Simulation summary

[DFT (r2SCAN)] triclinic BeKB₃N₄ (P1, no. 1): calculated E_g (direct) = 3.01 eV